At the PBEsol on HSE06 geometries level, the Rh interstitial in beta-trisilicon tetranitride in #176 (charge 0, spin 1/2, about C1 symmetry, nucleus: Rh with 4 N at 2.38 to 2.58 Å and 2 Si at 2.52 to 2.72 Å, part of the defect and with the most spin) (remark: transition-metal guests' couplings missed their lab check; the orbital term is left out, and may be large) shows a ¹⁰³Rh isotropic hyperfine coupling constant A_iso of 51.7 MHz and an anisotropic ¹⁰³Rh hyperfine constant b (A∥ = a + 2b) of -21.0 MHz.